First-principles data

Crystal, Symmetry, Case, Functional, Result
CaPd6As4, No. 187, "P replacing As (9-fold site), 1 in 12", DFT-r2SCAN, ΔE_sub -0.17 eV
GeS, Cmcm, -, DFT (LDA), density of states within about 0.4 eV of the Fermi energy 0.082 states/eV per atom